Simulation summary

Compound, System, Theory, Remark, "Log10 of the rate of crossing the barrier in s⁻¹ (from the gas at 1 Torr, per free site, 25 °C)", "Log10 of the rate of crossing the barrier in s⁻¹ (from the gas at 1 Torr, per free site, 250 °C)", "Log10 of the rate of crossing the barrier in s⁻¹ (from the gas at 1 Torr, per free site, 600 °C)"
hydroxylated (0001) surface of α-quartz SiO2 with 9.7 geminal Si-OH groups per nm², "etch step (*O)SiF3 + H(g) → *O• + SiHF3(g) (H• breaking the last Si-O back bond, from the Si side; once the site has reacted with 1 HF), A_cell = 1.44 nm²", transition-state theory on rev-vdW-DF2//r2SCAN+rVV10, r2SCAN+rVV10 missed its lab check on barriers; a lower path may exist; semilocal DFT tends to lower or remove radicals' barriers; the products lie above the transition state, -21.3, -10.0, -4.1